1. rupture of the silicon-silicon bond in SiH(OSiH3)(SiH3)-SiH3 (a molecular model of native oxide on Si) on attack by the NH2O⁻ ion in water, 3 further explicit waters, etchant at 1 mol/L, associative path: ωB97M-V/SMD//B3LYP-D4 (remark: this method missed its lab check) electronic energy of the first transition state relative to the separated reactants (Si-O forms and H transfer) -37.0 kJ/mol, electronic energy of the first intermediate relative to the separated reactants (adduct) -87.6 kJ/mol, electronic energy of the second transition state relative to the separated reactants (Si-Si breaks) -42.1 kJ/mol, electronic energy of the second intermediate relative to the separated reactants (with the bond broken and a new group on the center) -58.0 kJ/mol, electronic energy of the third transition state relative to the separated reactants (H transfer) -16.6 kJ/mol, electronic energy of the product complex relative to the separated reactants -172.1 kJ/mol
2. triply Si-backbonded Si dangling-bond defect with additional F close to where HfSiO4 meets the (001) face of silicon, 0.6 Å into the Si from interface 2, the lower (001) face of Si against HfSiO4: r²SCAN (remark: one site in one model; the site was built around H, so may be tight; a lower structure may be missing; not checked against measurements) binding energy (positive if bound) relative to a free F atom (charge 0 before and after) 5.79 eV, binding energy (positive if bound) relative to a free F atom (Fermi level at the VBM of Si) 5.79 eV, binding energy (positive if bound) relative to a free F atom (Fermi level at mid-gap of Si) 5.79 eV, binding energy (positive if bound) relative to a free F atom (Fermi level at the CBM of Si) 5.62 eV
3. bare Co(0001), surface Co atom (bonded to 9 Co, and to Ta of the adsorbate; 0.2 Å below the adsorbate-free surface's top heavy atom) beside the adsorbed product of the step TaCl5 → TaCl4* + Cl*, coverage 1.19 per nm²: PBEsol ΔSCF on r2SCAN+rVV10 geometries (remark: its lab check passed, but had no case like this; its calibration, in a metal, may not carry over; the product may have lower forms; about the mean of a spin-split line) core-level Co 2p3/2 binding energy (from the Fermi level, calibrated to one measured line) 778.64 eV
4. interstitial F just below the surface of Mo/Si-terminated tetragonal MoSi2(110), the most weakly bound atom of an adsorbed layer of 5.6 F atoms/nm² (3 per cell), with the others left on the surface, most stable site 2.15 to 4.3 Å deep: rev-vdW-DF2 (remark: run without spin, though it may be magnetic; metastable, as a structure with a displaced host atom lies over 1 eV lower) height of F above the clean surface's top atoms -2.78 Å, distance from F to the nearest Si 1.91 Å, distance from F to the nearest Mo 2.15 Å, distance from F to the nearest other F of the layer 5.37 Å, Bader charge of F -0.88 e
5. amorphous indium gallium oxide with an atomic In:Ga ratio of 2:1, O atom (bonded to 2 In and 1 Ga; 3.93 Å from the defect) at interstitial H (charge +1; as a hydroxyl; nearest metals In at 2.5 Å, In at 2.6 Å, In at 2.8 Å, Ga at 2.9 Å and In at 3.0 Å): r²SCAN (remark: not checked against measurements; a learned potential made the glass; includes a lasting rearrangement of the glass; without the cell's charged background, about 0.2 eV higher per unit of positive charge; with the core hole its sign may differ) initial-state O 1s binding-energy shift (relative to its element's mean in the defect-free film) 0.18 eV, initial-state O 1s binding-energy shift (relative to the same atom without the defect) 0.18 eV
6. amorphous gallium zinc oxide with an atomic Ga:Zn ratio of 5:1, H atom (of a hydroxyl; nearest O at 0.989 and 1.80 Å; its O has Ga at 1.92 Å (which has 5 O), Ga at 1.95 Å (4 O)) at interstitial H (charge +1; as a hydroxyl; nearest metals Ga at 2.4 Å, Ga at 2.4 Å, Ga at 2.4 Å, Ga at 2.5 Å and Ga at 2.9 Å): LAK on r2SCAN geometries (remark: such values missed their lab check, which had only other elements; a learned potential made the glass) quadrupole coupling C_Q of ²H 0.215 MHz, field-gradient asymmetry η 0.12
7. transition state of the gas-phase reaction Hf(N(CH3)2)3Cp + Si(NH2)4 → Hf(N(CH3)2)3(NH2) + Si(NH2)3(cyclo[CHCHCHCHCH]), singlet path; second reactant: a molecular model of an amino group; surface modeled: silicon nitride: ωB97X-D3(BJ) (remark: another of the model's groups binds in the highest saddle, which may lie too low) Si-C distance (forming bond) 2.11 Å, Si-C Mayer bond order (forming bond) 0.71
8. substrate-free ZrO2 film 6 cation layers thick, cut parallel to the (101) plane of the tetragonal P42/nmc crystal, indexed on a 3.6 × 3.6 × 5.2 Å cell, with 2 H2O taken up on each face, doped with 1 Al for Zr and 1 interstitial H per 45 Å² cell, dopants in the second cation layer: LDA on r2SCAN+rVV10 geometries (remark: the same calculation in r2SCAN+rVV10 missed its lab check; the doped film is only metastable with the dopants in the middle) segregation energy from the film's middle (negative if favorable) -0.773 eV per Al
9. chd adsorbed on Ir(111) precovered with 1.9 (EtCp) per nm², 1.61 nm² cell, chd: 1,3-cyclohexadiene: r2SCAN+rVV10//rev-vdW-DF2 (remark: the same calculation in rev-vdW-DF2 missed its lab check on clean surfaces; the clean surface's cell may differ in width) change in adsorption energy from the clean surface (positive if weaker) 0.47 eV
10. hydroxylated HfO2 (monoclinic) (-111), 2.3 terminal + 2.3 bridging OH/nm^2, reaction O-Ta(NtBu)(NEt2)2* + H2O → O-Ta(NtBu)(NEt2)(OH)* + HNEt2 (co-reactant's ligand exchange; following O-H* + Ta(NtBu)(NEt2)3 → O-Ta(NtBu)(NEt2)2* + HNEt2; the grafted Ta is bonded to two O of the surface), 1.31 nm² cell: HSE06-D3(BJ)//r2SCAN+rVV10 (remark: r2SCAN+rVV10 missed its lab check on barriers; a higher saddle may lie on the way; the barrier may be largely the molecule's release from another site) activation barrier (from the adsorbed state) 1.15 eV, transition-state energy (relative to the separated reactants) -0.01 eV, reverse barrier (from an intermediate) 1.08 eV
11. InAlP2 in P-4m2, I on P's site: DD-RSH-CAM transition level above valence band (+2/0) 1.87 eV, transition level below conduction band (+2/0) 0.51 eV
12. product complex of the gas-phase protolysis MoO2(acac)2 + HI → MoO2(acac)I + Hacac, singlet; Hacac: acetylacetone (enol), acac: acetylacetonate: r2SCAN-D4//ωB97X-D3(BJ) (remark: not checked against measurements) enthalpy at 298 K relative to the separated reactants -42.5 kJ/mol
13. AlN (aluminum nitride), Ca dopant on an Al site adjacent to an O dopant on a N site, charge +1, spin 1/2, about C1 symmetry, nucleus: O with 3 Al at 1.87 to 1.89 Å and 1 Ca at 2.20 Å, part of the defect, 3.75 Å from the atom with the most spin: HSE06 isotropic ¹⁷O hyperfine coupling a 0.24 MHz, axial ¹⁷O hyperfine coupling b (A∥ = a + 2b) -0.18 MHz, quadrupole coupling eQVzz/h of ¹⁷O 3.17 MHz, field-gradient asymmetry η 0.02, net spin on the atom (in its Voronoi cell) 0.001 electrons
14. amorphous gallium zinc oxide with an atomic Ga:Zn ratio of 1:2, Ga atom (with a share of the trapped electrons; neighbours O at 1.89, 1.90 and 1.97 Å; nearest metal Zn at 2.47 Å; 3.17 Å from the defect) at interstitial H (charge -1; as a hydroxyl; nearest metals Zn at 2.5 Å, Ga at 2.5 Å, Zn at 2.6 Å, Zn at 2.7 Å and Zn at 3.0 Å): LAK ΔSCF on r2SCAN geometries (remark: not checked against measurements; a learned potential made the glass; metals trap two of the electrons, and in HSE06 such forms are almost never as stable as charge +1; includes a lasting rearrangement of the glass; without the cell's charged background, about 0.2 eV higher per unit of positive charge) core-level Ga 2p binding-energy shift (relative to its element's mean in the defect-free film) -0.71 eV
15. an interstitial N2 molecule in amorphous In-Ga-Zn oxide (In:Ga:Zn = 1:1:2), at a site beside a void where it rests at charge 0 as an N2 molecule, with N bonded to no metal, and N bonded to no metal, Fermi level at the conduction band minimum, against N2 gas: HSE06 (relaxed in HSE06) (remark: a learned potential made the glass; not checked against measurements; without dispersion; one site in one model) formation energy (charge 0) 0.98 eV
16. vapor-phase protolysis MoO2F2 + (CH3)2NNH2 -> MoO2(CH3N(CH3)NH)F + HF: transition-state theory with Eckart tunneling on PBE0-D3(BJ)//ωB97X-D3(BJ) (remark: the same calculation in ωB97M-V missed its lab check on rates) log10 of the rate constant in cm³ molecule⁻¹ s⁻¹ (100 °C, high-pressure limit) -15.3, log10 of the rate constant in cm³ molecule⁻¹ s⁻¹ (200 °C, high-pressure limit) -15.3, log10 of the rate constant in cm³ molecule⁻¹ s⁻¹ (300 °C, high-pressure limit) -15.3, log10 of the rate constant in cm³ molecule⁻¹ s⁻¹ (400 °C, high-pressure limit) -15.3
17. bare Si(100), with buckled dimers (p(2×2)), C atom (bonded to 3 F and C; one of 2 alike) of intact adsorbed hexafluoroacetylacetone (enol), coverage 0.85 per nm²: HSE06 ΔSCF on r2SCAN+rVV10 geometries (remark: not checked against measurements; less sure, as electrons probably drifted into a level that the hole pulls down) core-level C 1s binding-energy shift (relative to C bonded to 3 F and C in gaseous Hhfac, a mean over 2 such atoms) -1.76 eV
18. Sc-doped antipolar orthorhombic Pbca HfO2 with 12.5% Sc on the cation sites and 3.12% charge-compensating O vacancies on the O sites, clamped to the polar phase's (001) plane at +2% biaxial strain, in its own lowest orientation, one quasi-random Hf28Sc4O62 cell: r2SCAN+rVV10 (remark: not checked against measurements) shortest edge of the pseudocubic cell 4.933 Å, middle edge of the pseudocubic cell 5.130 Å, longest edge of the pseudocubic cell 5.309 Å
19. LiAl (lithium aluminide) in Fd-3m, No. 227, interstitial N adjacent to a Li vacancy, in a hole beside the vacant site: RPBE (remark: not checked against measurements; may not be converged with the cell's size) formation energy relative to that of another arrangement of the same pair -0.39 eV
20. reaction [Pt(OH)4(H2O)2] + C3H4O4 ⇌ [Pt(C3H2O4)(OH)2(H2O)2] + 2 H2O in aqueous solution, ligand, in any protonation state: malonate: ωB97M-V/SMD//B3LYP-D4 with 12 explicit outer waters plus a DLPNO-CCSD(T) correction found without them (remark: not checked against measurements, and ωB97M-V/SMD's mean absolute error on binding constants is 2.5 log units) log10 of the equilibrium constant at 25 °C 10.1
21. oxygen vacancy near the interface between amorphous Al2O3 and ZnO(11-20), 0.5 Å into the amorphous Al2O3 from interface 1, at a site bonded to 2 Al + 1 Zn: HISS (remark: one site in one model; one charge is only metastable; a lower structure may be missing; the same calculation in HSE06 missed its lab check) transition level above valence band of ZnO (+2/0) 4.14 eV
22. β-ZrF4(-111), ligand transfer F* + SOCl2 → Cl* + SOFCl, which hands Cl to a top Zr atom (originally bonded to 6 F), 1.80 nm² cell: RPBE//r2SCAN+rVV10 (remark: r2SCAN+rVV10 missed its lab check on barriers; the barrier may be largely the molecule's release from another site) activation barrier (from the adsorbed state) 1.06 eV, transition-state energy (relative to the separated reactants) 1.54 eV, reverse barrier (from the adsorbed products) -0.03 eV
23. (Ca, Sn)-codoped AlN in the rocksalt structure (12.5% and 12.5% of cation sites, respectively), stress-free, one quasi-random Al36Ca6Sn6N48 cell: PBEsol (remark: the same calculation in r2SCAN+rVV10 missed its lab check) energy relative to the wurtzite phase 261.7 meV per formula unit
24. GaAs(100)-(2×2), ending in As-S pairs, recoil ejection of As from the surface, kick along the outward normal to the As atom, which has 2 As-Ga and 1 As-S bonds to the surface and is outermost, 1.28 nm² cell at 0 K, one trajectory after a recoil of 6.679 eV: r2SCAN molecular dynamics force pulling the As back (at 286.47 fs) 0.04 eV/Å